Q: What does DD-PBE0 on HSE06 geometries give for Al on In's site in bixbyite In2O3 (Ia-3) (charge +1, spin 1/2, on the In site with 6 O at a mean 2.19 Å, about C2 symmetry, nucleus: In with 6 O at 2.12 to 2.24 Å, 5.1 Å from the atom with the most spin, mean of 2 alike)?
A: The NQCC of ¹¹⁵In is -134 MHz and the net spin within the atom's Voronoi cell is 0.000 electrons.

Q: What does PBEsol on HSE06 geometries give for a complex of a Zn-site vacancy and a Sn dopant on a Ga site in GaInO4Zn (P2/m) (Ga and Zn ordered in rows, charge 0, spin 1/2, about C1 symmetry, nucleus: In with 6 O at 2.13 to 2.22 Å, 2.22 Å from the atom with the most spin, the higher in isotropic coupling's size of 2 such) (remark: this charge is never the stable one)?
A: The NQCC of ¹¹⁵In is 190 MHz and the net spin within the atom's Voronoi cell is -0.003 electrons.